Simulation summary

[HSE06 on r2SCAN+rVV10 geometries] polar o-HfO2 with 6.25% of the cations replaced by Si, (111)-oriented film at -1% epitaxial strain, biaxial, one Hf30Si2O64 special quasirandom structure, uniform switching through the t-phase (remark: the tetragonal structure is distorted): theoretical band gap (at the transition state) = 6.04 eV
[r2SCAN molecular dynamics] clean (100) surface of tungsten, one impact of a neutral 8 eV He atom, normal impact, aim point at in-plane distances of 1.45 and 1.70 Å from two outermost-layer W atoms, sample at 0 K, depths referenced to the topmost host atom, negative outward (remark: one trajectory, not a mean): kinetic energy of the slab (at 24.2 fs) = 0.28 eV, kinetic energy of the slab (at 27.6 fs) = 0.44 eV, kinetic energy of the slab (at 36.5 fs) = 0.54 eV, kinetic energy of the slab (at 43.8 fs) = 0.47 eV, kinetic energy of the slab (at 47.3 fs) = 0.42 eV, kinetic energy of the slab (at 54.3 fs) = 0.32 eV
[transition-state theory on rev-vdW-DF2//r2SCAN+rVV10] α-cristobalite SiO2(101) with 4.9 single silanols per nm², MoOCl4 adsorbed, 1.63 nm² cell (remark: not checked against measurements): Arrhenius activation energy of molecular desorption (250 °C) = 0.65 eV, log10 of the rate constant of molecular desorption in s⁻¹ (150 °C) = 9.6, log10 of the rate constant of molecular desorption in s⁻¹ (250 °C) = 11.1, log10 of the rate constant of molecular desorption in s⁻¹ (350 °C) = 12.1, log10 of the rate constant of molecular desorption in s⁻¹ (450 °C) = 12.8
[PBEsol] hcp caesium: lattice constant a = 5.368 Å, lattice constant c = 8.740 Å
[LAK on r2SCAN geometries] amorphous In-Ga-Zn oxide (In:Ga:Zn = 3:1:1), Ga atom (bonded to 4 O; 3.76 Å from the defect) at an O vacancy (charge +2; the missing O was bonded to 2 In and 2 Zn; nearest metals Zn at 2.2 Å, Zn at 2.7 Å, In at 2.9 Å, Ga at 3.1 Å and Ga at 3.1 Å) (remark: such values missed their lab check; a learned potential made the glass): quadrupole coupling C_Q of ⁷¹Ga = 23.1 MHz
[r2SCAN] a-InGaZnO4 (cooling rate 270 K/ps), In atom (bonded to 5 O; 3.36 Å from the defect) at an O vacancy (charge +2; the missing O was bonded to 3 In and 1 Ga; nearest metals In at 2.2 Å, In at 2.3 Å, Ga at 2.3 Å, In at 2.7 Å and In at 3.4 Å) (remark: such values missed their lab check, which had only other elements; a learned potential made the glass; the structure isn't a minimum in HSE06; the sign means little, as η is near 1): quadrupole coupling C_Q of ¹¹⁵In = -251 MHz, field-gradient asymmetry η = 0.98
[r2SCAN + T-matrix and Boltzmann transport] Si (elemental silicon), substitutional Ir dopant, charge-neutral, 1 unpaired spin (remark: this method missed its lab check; leaves out scattering by the defect's spin or reorientation; rough, as its electronic state depends on the k-points): lattice thermal conductivity at 300 K (1e17 defects/cm³) = 162 W/(m K), lattice thermal conductivity at 300 K (1e18 defects/cm³) = 147 W/(m K), lattice thermal conductivity at 300 K (1e19 defects/cm³) = 106 W/(m K), lattice thermal conductivity at 300 K (1e20 defects/cm³) = 46.6 W/(m K)
[r2SCAN-D4//PBE0-D3(BJ)] gaseous ZrH (remark: spin-orbit coupling is treated only roughly; a ground state's spin is unsure): energy of the broken-symmetry doublet relative to the quartet = 23.7 kJ/mol
[PBE0-D3(BJ) on r2SCAN+rVV10 geometries] amorphous carbon-doped silicon oxide (SiCOH) with a methyl/Si molar ratio of one third (represented by Si30C10O55H30), reaction Si-CH3 + H2 → Si-H + CH4 of one molecule with one Si-CH3 bond, for one 1.84 Å Si–C bond selected for low transition-state energy, attacked Si coordinated by 3 O and 1 C, leaving C by 3 H and 1 Si, at 109°, 110° and 115° to the breaking bond (remark: the glass is a bond-switching model): theoretical gap of the cell at Γ (before the molecule comes) = 8.08 eV, theoretical gap of the cell at Γ (with the molecule beside it, before it reacts) = 8.13 eV, theoretical gap of the cell at Γ (at the transition state) = 6.53 eV, theoretical gap of the cell at Γ (in the product) = 8.12 eV
[PBEsol ΔSCF on r2SCAN+rVV10 geometries] adsorbate-free Mo(110), C atom (in C6H5S; bonded to H and 2 C, and to Mo of the surface; C-C 1.43 to 1.46 Å, C-surface Mo 2.23 Å; one of 2 alike) of reacted PhSH (split into C6H5S (on Mo) and H (on Mo)), surface coverage 0.89 nm⁻² (remark: not checked against measurements; other products may be lower): core-level C 1s binding-energy shift (relative to C bonded to H and 2 C in gaseous PhSH, 1.39 and 1.39 Å from its heavy neighbours, after adding the adsorbate-free surface's work function) = -1.57 eV
[PBEsol ΔSCF on HSE06 geometries] SiO2 on Ge(001), Si atom (bonded to 4 O at 1.60 to 1.65 Å; 4.8 Å into the amorphous SiO2 from the interface) in a stack (remark: atoms' shifts narrowly missed their lab check; one small model of the interface; the frozen core made Si's shifts 12% too large in test molecules): core-level Si 2p binding-energy shift (relative to the mean line inside the amorphous SiO2) = -0.12 eV, initial-state part of the Si 2p shift (relative to the mean line inside the amorphous SiO2) = -0.08 eV, final-state (screening) part of the Si 2p shift (relative to the mean line inside the amorphous SiO2) = -0.04 eV
[PBEsol on r2SCAN geometries] bare Pt(111), one impact of a neutral 6.8 eV Xe atom, incident at 45° from the normal, on a line that passes 1.31 Å from Pt at the top and 1.61 Å from Pt at the top, slab at 0 K, at the moment of the greatest force on the projectile (remark: not checked against measurements; one trajectory, not a mean): potential energy (relative to the slab at rest and the projectile far away) = 1.99 eV
[r2SCAN+rVV10//rev-vdW-DF2] Mo(NH2)Cl4* rearrangement to Mo(HCl)(NH)Cl3* over Mo/N-terminated β-Mo2N(001) (remark: this method puts whole depositions too far uphill; may include the slab's own magnetism): reaction energy (each species adsorbed separately) = 1.68 eV
[PBE0-D3(BJ)//ωB97X-D3(BJ)] gas-phase dissociative ionization e⁻ + TeMeBr → TeBr + CH3⁺ + 2 e⁻ (remark: not checked against measurements): thermochemical threshold energy at 0 K = 12.16 eV
[scalar-relativistic r2SCAN] B + Ge system (two neutral atoms in free space), Φ = V/V_C, with V_C the bare-nucleus Coulomb repulsion, lowest electronic state found (remark: not checked against measurements): screening function (0.35 Å apart) = 0.141, screening function (0.4 Å apart) = 0.116, screening function (0.45 Å apart) = 0.0950, screening function (0.5 Å apart) = 0.0769, screening function (0.6 Å apart) = 0.0507, screening function (0.7 Å apart) = 0.0346
[LAK on r2SCAN geometries] Ga-Zn-O in the amorphous phase (Ga:Zn at. ratio 1:5), O atom (bonded to 1 Ga and 2 Zn; to 1 Ga and 3 Zn without the defect; 3.70 Å from the defect) at an O vacancy (charge +2; the missing O was bonded to 1 Ga and 2 Zn; nearest metals Zn at 2.0 Å, Ga at 2.0 Å, Zn at 2.5 Å, Zn at 3.2 Å and Ga at 3.2 Å) (remark: such values missed their lab check; a learned potential made the glass): quadrupole coupling C_Q of ¹⁷O = 3.94 MHz
[r2SCAN ΔSCF] amorphous Al2O3 between TaN(001) electrodes with 4.8 more O per nm², Al atom (bonded to 5 O at 1.80 to 2.06 Å and 1 N at 1.99 Å; 2.1 Å into the amorphous Al2O3 from the electrode's outer plane) in a stack (remark: atoms' shifts narrowly missed their lab check; one small model of the interface; the stack has a lower, rebuilt form; the oxide's binding energies are probably too high): core-level Al 2p binding energy (from the Fermi level, calibrated to one measured line) = 75.05 eV
[r2SCAN+rVV10 with PBEsol's Born charges and ε∞] Cd-substituted perovskite SrTiO3 (1 Cd on Sr sites per 8 formula units), stress-free, space group C2, pseudocubic axes a ≤ b ≤ c, single domain at 0 K and fixed strain (remark: this method missed its lab check; a very soft mode makes the permittivity uncertain along one axis; functionals disagree on whether it's polar; the cell is polar, so this may be a frozen ferroelectric's response; omits the quantum motion that keeps real SrTiO3 non-polar): lowest principal static permittivity = 188, middle principal static permittivity = 345, highest principal static permittivity = 630
[r2SCAN+rVV10] free-standing (100) slab of polar orthorhombic (Pca21) Hf0.5Zr0.5O2 with 2 cation layers, polarization axis c, Hf/Zr/Hf/Zr plane sequence, bare slab, positive and negative faces refer to the as-cut polarization (remark: not checked against measurements; the film left that phase as it relaxed, and what it became depends on the search): spacing between cation layers 1 and 2 (counted from the polarization's positive face) = 2.684 Å
[r2SCAN] hydrogen interstitial (H_i) in a-In-Ga-Zn-O with In:Ga:Zn = 10:1:1 (remark: a learned potential made the glass; not checked against measurements; the RPA puts such levels lower in energy; some of its traps are shallow in r2SCAN, and may ionise in a larger cell): standard deviation over sites of the transition level (+1/-1) = 0.23 eV, standard deviation over sites of the transition level (+1/-1, after any downhill hop at each charge) = 0.22 eV
[transition-state theory on rev-vdW-DF2//r2SCAN+rVV10] bare Cu(111), H2O adsorbed on a full inhibitor layer of methanesulfonic acid (bound by MeSO3H → CH3SO3* + ½ H2; 5.4 per nm²), 1.48 nm² cell, gas at 10 Pa (remark: r2SCAN+rVV10 missed its lab check on layers' densities and losses; includes a rearrangement of the surface): log10 of the equilibrium fractional coverage by the intact molecule, ignoring reactions (250 °C) = -10.1
[binary-encounter-Bethe (BEB) theory on Hartree-Fock orbitals with an ωB97M-V threshold] gaseous GeCl3(StBu), name: (tert-butanethiolato)trichlorogermane (remark: not checked against measurements): electron-impact ionization rate coefficient (Maxwellian electrons, kT = 2 eV) = 4.2e-16 m³/s, electron-impact ionization rate coefficient (Maxwellian electrons, kT = 3 eV) = 4e-15 m³/s, electron-impact ionization rate coefficient (Maxwellian electrons, kT = 5 eV) = 2.9e-14 m³/s, electron-impact ionization rate coefficient (Maxwellian electrons, kT = 10 eV) = 1.6e-13 m³/s
[LDA] antipolar orthorhombic (Pbca) Hf0.5Zr0.5O2 with Ni on 6.25% of the cation sites and compensating vacancies on 3.12% of the O sites, stress-free, one quasi-random Hf15Zr15Ni2O62 cell (remark: not checked against measurements): energy relative to the polar Pca21 phase = -6.9 meV per formula unit
[ωB97M-V/SMD//B3LYP-D4] aqueous acid attack by H3O⁺ on cluster-modeled GeO2 (Ge(OH)F2-OGe(OH)3) with hydrolytic Ge-O bond rupture, 3 additional explicit water molecules, 1 M etchant, associative mechanism (remark: this method missed its lab check; the change with temperature is unreliable; probably too high, as the hydronium must stay beside the bond): Gibbs energy barrier at 80 °C (largest rise from the reactants or any minimum reached first) = 65.9 kJ/mol, log10 of the Eyring rate per bond in s⁻¹ (80 °C, 1 mol/L of etchant) = 3.1, Gibbs energy barrier at 160 °C (largest rise from the reactants or any minimum reached first) = 85.2 kJ/mol, log10 of the Eyring rate per bond in s⁻¹ (160 °C, 1 mol/L of etchant) = 2.7
[r2SCAN+rVV10] bare Co(0001), reaction Ru(tmm)(CO)3 → Ru(tmm)(CO)2* + CO* (Ru(tmm)(CO)3 = tricarbonyl(trimethylenemethane)ruthenium) at a full inhibitor layer of bis(dimethylamino)dimethylsilane (bound by SiMe2(NMe2)2 → SiC6H17N2* + ½ H2; 0.7 per nm²), 1.47 nm² cell (remark: not checked against measurements): reaction energy (from the separated reactants to the adsorbed products) = -2.68 eV
[optB88-vdW on rev-vdW-DF2 geometries] bare Ir(111) substrate, ordered monolayer of the carboxylic acid C19H38O2 (R-COOH → RCOO* + ½ H2, R = octadecyl), grafting density 3.93 molecules/nm², 1 per simulation cell (remark: not checked against measurements; a thicker slab probably binds a little more strongly): reaction energy per molecule (from the uncoated surface and the gas, negative if favourable) = -2.92 eV
[LDA] polar orthorhombic (Pca21) HfO2 with Ce on 12.5% of the cation sites, (001) film at 0% biaxial strain, one quasi-random Hf28Ce4O64 cell, single domain, axis 1 the long one and 3 along the polarization as counted from fluorite (remark: not checked against measurements): elastic constant C11 = 395 GPa, elastic constant C22 = 401 GPa, elastic constant C33 = 392 GPa, elastic constant C23 = 147 GPa, elastic constant C13 = 140 GPa, elastic constant C12 = 166 GPa
[rev-vdW-DF2] reaction Ru(EtCp)(dmpd)(g) + 14 (CH3)2NNH2(g) → Ru(s) + 14 CH3NCH2(g) + 14 HCN(g) + 24 H2(g), dmpd: 2,4-dimethylpentadienyl (remark: this method missed its lab check, putting depositions too far uphill): electronic reaction energy = 26.83 eV, reaction free energy with each gas at 1 bar (200 °C) = -5.84 eV, reaction free energy with each gas at 1 bar (300 °C) = -11.20 eV, reaction free energy with each gas at 1 bar (400 °C) = -16.63 eV
[HSE06] self-trapped-hole peroxide center with net charge +2 in amorphous In-Ga mixed oxide ([In]:[Ga] = 3:1), within a few Å of a VBM O site, initial bond lengths: O–Ga 2.03 Å, O–In 2.08 and 2.08 Å (remark: a learned potential made the glass; not checked against measurements, and a related check on crystals missed; a single hole may be bound too weakly; one site in one model): effective correlation energy U = -0.71 eV
[HSE06] monoclinic HfO2 (space group P21/c), La on Hf's site next to a vacancy of O, charge +2, spin 1/2, on the O site with 3 Hf at a mean 2.08 Å, about C1 symmetry, nucleus: O with 3 Hf at 2.04 to 2.14 Å, 2.77 Å from the atom with the most spin: isotropic ¹⁷O hyperfine coupling a = -6.35 MHz, axial ¹⁷O hyperfine coupling b (A∥ = a + 2b) = -6.63 MHz, quadrupole coupling eQVzz/h of ¹⁷O = -0.90 MHz, field-gradient asymmetry η = 0.82, net spin on the atom (in its Voronoi cell) = 0.037 electrons, net s spin on the atom (in its PAW sphere) = 0.001 electrons
[rev-vdW-DF2] surface-bound Al(CH3CH(CH2)CH3)I on the (110) facet of Al3Ti terminated by aluminum atoms (remark: some starts fell apart, so it may be short-lived): shortest bond from adsorbate Al to surface Ti = 2.68 Å, shortest bond from adsorbate Al to surface Al = 2.83 Å, shortest bond from adsorbate I to surface Al = 2.79 Å, Al-C bond length within the adsorbate = 2.00 Å, longest C-C bond length within the adsorbate = 1.54 Å, Al-I bond length within the adsorbate = 2.82 Å
[rev-vdW-DF2] Al(CH3)Cl* → Al(CH3)* + Cl* on Al/Rh-terminated RhAl(110) (remark: this method puts whole depositions too far uphill): reaction energy (each species adsorbed separately) = -0.06 eV